Simulation summary

We ran HSE06 on r2SCAN+rVV10 geometries on a slab model of the monoclinic ZrO₂ (001) surface (P21/c, free-standing, 7 cation layers) (adsorbate-free) (remark: not checked against measurements) and found that its surface formation energy (mean of both faces) is 1.48 J m⁻², its ΔE vs. bulk monoclinic (P21/c) is 354.2 meV per cation and its absolute electrostatic potential energy difference between the vacuum regions on either side of the slab is 0.01 eV.